crystal, space group, system, functional, remark, result, experimental value
Ga₆Mg₂N, No. 225, -, PET-MAD-S 1.6 (machine-learned potential), without LO-TO splitting, highest optical phonon frequency at Γ 206 cm-1, -
vacancy-ordered double perovskite PtCs₂I₆, -, +0.75% biaxial strain parallel to (111), r²SCAN, -, energy relative to the unstrained structure 0.275 meV atom⁻¹; average of the two in-plane principal stresses (tension taken as positive) 0.159 GPa, -
W2Mo, Cmcm, "+2.4% biaxial strain in the (001) plane, other dimensions held", EAM (force field), -, energy relative to the unstrained structure 36.69 meV atom⁻¹; average of the two in-plane principal stresses (tension taken as positive) 14.76 GPa, -
Co11Si5, Pm-3m, -, r²SCAN+rVV10, -, net spin moment 0.85 μB/atom, -
scheelite WCaO₄, -, +6.75% [110]/[001] shear strain, r²SCAN, -, strong-absorption edge at α = 10 × 10⁴ cm⁻¹ 4.895 eV; reflectance at 589 nm 12.97 %; n at 589 nm 2.126; extinction coefficient at 589 nm 0.000; n at 193 nm 2.042; extinction coefficient at 193 nm 0.785, "unstrained WCaO4 (scheelite, I41/a): refractive index = 1.918 (at 589 nm)"
CoTa, No. 71, -, PET-OMat-S (machine-learned potential), -, "VRH shear modulus G 66.40 GPa; Hill-averaged Young's modulus 181.1 GPa; ΔE (vs. Pnma phase) 61.89 meV atom⁻¹; VRH Poisson's ratio 0.364; longitudinal sound velocity v_l (polycrystalline) 4.747 km/s; speed of sound (shear waves, polycrystal) 2.197 km/s", -
Ti2Pt3S3Se7, P3m1, -, rev-vdW-DF2, -, theoretical E_gap 0.00 eV, -
C3I6, P-1, on the lattice of C3Br6, HSE06+D3(BJ), -, conduction-band effective mass 0.61 m_e, -
Ta₅V₃, No. 123, -1% biaxial strain parallel to (001), r²SCAN, -, DOS near E_F (about ±0.2 eV) 1.542 states/eV per atom; average of the two in-plane principal stresses (tension taken as positive) -2.782 GPa, -
Pt₄FeMn₃, No. 123, at the lattice parameters of Mn₃FeCo₄, PBEsol, -, DOS near E_F (about ±0.2 eV) 1.367 states/eV per atom; DOS spin polarization near E_F -42.11 %; maximum local spin moment 2.751 Bohr magnetons; E_MAE (easy axis > 0) 0.081 meV atom⁻¹; magnetocrystalline anisotropy energy density (positive for an easy axis) 1.176 MJ/m³; element-resolved orbital moment for the most magnetic element 0.041 Bohr magnetons, -
Ga₃Al₃N₃P₂As, No. 1, -, r²SCAN, -, ΔE_f -0.63 eV per atom, -
CS2, P42/mnm, "+2.25% biaxial strain in the (001) plane, other dimensions held", LDA, -, conduction-band effective mass 0.88 m_e, -
FeBaS₂O₈, No. 164, -1.5% [0001] uniaxial strain, r²SCAN0, -, theoretical E_gap 5.22 eV, -
RbGeCl₃, No. 63, -, r²SCAN, -, harmonic mean of the directional hole effective masses 0.544 m_e; ΔE (vs. R3̄ phase) 30.43 meV atom⁻¹, -
Ga₂Tl, No. 139, -, r²SCAN, -, density 8.344 g cm⁻³; mean nearest-neighbour (NN) spacing 2.943 Å; unit cell dimension a 3.436 Å; c 11.59 Å; average distance from the Tl site to its 14 nearest neighbors 3.379 Å, -
C₁₀H₉BrClNO₂, No. 4, external pressure of 8 GPa, r²SCAN+D3(BJ), -, theoretical smallest direct gap 3.790 eV, -
TaNb₅, No. 189, -, PBEsol, -, softest optical mode frequency at q = 0 (negative if unstable) -75.60 cm-1, -
GaSc₃Se₃S₃, No. 146, -, r²SCAN, -, harmonic mean of the directional hole effective masses 0.520 m_e, -
ZnCa₃O, No. 221, -, BEEF-vdW, -, bulk modulus B_0 44 GPa, -
Ge₂SnS₂Te, No. 156, -, PET-MAD-S 1.6 (machine-learned potential), without LO-TO splitting, highest optical phonon frequency at Γ 263 cm-1, -
Sn₂HfS₂Se₄, No. 8, +0.8% [010] uniaxial strain, HSE06+D3, -, distance from tin to the furthest atom in its first coordination sphere 2.733 Å; avg. transverse strain ε_T -0.206 %, -
MnCoPtAl, F-43m, +0.5% biaxial strain in the (110) plane, PBEsol, -, cell volume per atom 13.0 Å^3/atom, -
Ni₂Pd₂CoFe₅, No. 123, +2% biaxial strain parallel to (001), r²SCAN, -, DOS near E_F (about ±0.2 eV) 0.704 states/eV per atom; DOS spin polarization near E_F -63.77 %; maximum local spin moment 3.304 Bohr magnetons; energy relative to the unstrained structure 4.197 meV atom⁻¹; average of the two in-plane principal stresses (tension taken as positive) 2.942 GPa, -
PbHgAg₂S₂Te₂, No. 39, -, MS0, -, reflectance at 589 nm 29.20 %; extinction coefficient at 589 nm 1.173; n at 193 nm 1.649; extinction coefficient at 193 nm 1.758, -